DFT results

Cs2Eu2PAs (space group P4mm, tetragonal) by PBEsol -> mass density 5.207 g/cc, average nearest-neighbor distance ⟨d_NN⟩ 3.162 Å, lattice parameter a 5.154 Å, lattice parameter c 8.113 Å, average distance from the Eu site to its 4 nearest neighbors 2.973 Å